First-principles data

According to GGA-PBEsol, RuRhGa2 (P4/mmm) has an elastic constant C13 of 162.0 GPa, an elastic constant C33 of 342.0 GPa, an elastic constant C44 of 106.1 GPa, a Poisson's ratio (Hill average) of 0.303, a longitudinal speed of sound in a polycrystal of 5.780 km/s and a transverse speed of sound in a polycrystal of 3.070 km/s.
According to GGA-PBEsol, rhombohedral Zr2GaC (R3m) has an elastic constant C13 of 68.48 GPa, an elastic constant C33 of 237.1 GPa, an elastic constant C44 of 77.15 GPa, a Drude plasma energy (mean over directions) of 3.910 eV, a Drude plasma energy (in the basal plane) of 4.583 eV and a Drude plasma energy (along c) of 1.960 eV.